Simulation summary

- ordered Sn0.5Ge0.5Se [P21/c], neutral Ge antisite on the Se site (Ge_Se) (next to 2 Ge and 1 Sn), periodic cell with 32 atoms: B3LYP (remark: doubtful) computed width of the largest electronic gap close to E_F 0.840 eV
- Ga12Al4P4SiSb11 [Imm2]: HSE06 hybrid DFT computed width of the largest electronic gap close to E_F 0.620 eV, computed energy gap between occupied and unoccupied states 0.000 eV
- strontium metasilicate [Pm-3m]: DFT-LDA computed width of the largest electronic gap close to E_F 3.476 eV, computed energy gap between occupied and unoccupied states 3.476 eV
- ordered Sc0.5In0.5N [P-4m2], neutral F interstitial (F_i), periodic cell with 32 atoms: HSE06 hybrid DFT computed width of the largest electronic gap close to E_F 2.290 eV, computed energy gap between occupied and unoccupied states 0.000 eV